Formula	Case	Theory	Remark	Dipolar hyperfine constant T for ⁴⁷Ti (A∥ = a_iso + 2T) [MHz]
rutile titanium dioxide	Pd_{Ti}, charge -2, spin 1, about D2h symmetry, nucleus: Ti with 6 O at 1.86 to 2.01 Å, 2.93 Å from the atom with the most spin, mean of 2 alike	r2SCAN on HSE06 geometries	hardly checked against measurements for such a metal; the orbital term is left out, and may be large; in a test radical the isotropic part was over 25% off the all-electron value	0.15
m-hafnium oxide	(Zr_{Hf}–Ti_{Hf}) defect complex, charge +1, spin 1/2, about C1 symmetry, nucleus: Ti with 7 O at 1.88 to 2.24 Å, part of the defect, 2.06 Å from the atom with the most spin	PBEsol on HSE06 geometries	transition-metal guests' couplings missed their lab check; the orbital term is left out, and may be large	-0.15